DFT results

rSCAN run on orthorhombic Ta2WMo2 in #69, -1.5% biaxial strain in the (001) plane finished: average DOS within approximately ±0.2 eV of the Fermi level = 0.525 states/eV per atom, total energy per atom referenced to zero strain = 9.581 meV atom⁻¹, mean in-plane stress σ_∥ (positive = tensile) = -6.314 GPa
PBEsol run on cubic BaFeO3, -0.5% biaxial strain in the (001) plane finished: average DOS within approximately ±0.2 eV of the Fermi level = 0.216 states/eV per atom, electron spin polarization in an energy window around E_F = -16.77 %, maximum atom-resolved spin moment = 2.714 μB, total energy per atom referenced to zero strain = 0.504 meV atom⁻¹, mean in-plane stress σ_∥ (positive = tensile) = -1.478 GPa